1. NbMoSSeTe2 [P3m1], 1 + 1 superlattice: rev-vdW-DF2 computed band gap 0.00 eV
2. ordered AlAs0.5P0.5 [R3m], 1 + 1 superlattice: GW (G₀W₀@PBEsol) computed band gap 2.00 eV
3. ordered In0.25Ga0.75As0.5P0.5 [Pm], 4 + 4 superlattice: GGA-PBEsol computed band gap 0.43 eV
4. CsKPtC2 [P2/m], 1 + 1 superlattice: HSE06@PBE computed band gap 1.43 eV
5. SnGeSTe [P4mm]: GGA-PBEsol (remark: doubtful: the gap is so narrow that the bands may be crossed or inverted) computed band gap 0.08 eV
6. In2GaSb3 [P3m1]: HSE computed band gap 0.00 eV
7. NiBr2, two-dimensional (2D) nanosheet, two layers, turned 180°, Br over Br: LDA computed band gap 0.30 eV
8. ordered GaTe0.5Se0.5, two-dimensional (2D) nanosheet, two layers, turned 180°, Te over a hollow: HSE computed band gap 1.60 eV
9. ordered K0.5Na0.5HO [Pm]: GGA-PBEsol computed band gap 2.84 eV
10. TiWSe4 [P-6m2]: GFN1-xTB (tight binding) (remark: doubtful: it relaxed to a cell whose proportions differ from the given one's by over 8%) computed band gap 0.00 eV
11. MoSeTe, sheet, two layers, parallel, Se over Te: HSE computed band gap 1.22 eV
12. CaMg2Bi2 [P-3m1]: HSE06@PBE computed band gap 1.14 eV